Simulation summary

triclinic Au7Ga5 [P-1, no. 2]
functional: DFT (r2SCAN)
ρλ figure of merit along the worst transport axis: 17.0 ×10⁻¹⁶ Ω m²